DFT results

BiSc(BO3)2 in R-3, vacancy on the B sublattice | r2SCAN with HSE06 band edges (remark: further charges may be stable) | zero phonon line (electron capture at charge +1) 3.41 eV | relaxation energy (electron capture at charge +1) 3.03 eV | mean phonon energy (electron capture at charge +1) 32 meV | lower bound on the Huang Rhys factor (electron capture at charge +1) 94.3 | classical barrier to nonradiative capture (electron capture at charge +1) 0.01 eV